Computed values

## near-interface Ga vacancy, HfO$_2$ on (0001) GaN, 6.1 Å into the GaN from interface 1 (Ga-face (0001) GaN against HfO$_2$), site bonded to 4 N
DFT (r2SCAN) results
remark: one site in one model; a metastable level in HSE06; the defect moves or rebonds away from this site; a broken-symmetry spin state; the same calculation in HSE06 missed its lab check
transition level above valence band of GaN (+2/+1): 0.24 eV

## an N dangling bond (backed by three Ga) with added F near the interface of Si3N4 on the polar faces of GaN, 1.0 Å into the GaN from interface 2, the N face, (000-1), of GaN against Si3N4
HISS results
remark: one site in one model; a lower structure may be missing; the passivant doesn't stay bonded at the defect; the defect moves or rebonds away from this site; a nearby site is lower; a lower state of another sort isn't counted; its depth differs with its charge; the same calculation in HSE06 missed its lab check
transition level above valence band of GaN (0/-1): 1.24 eV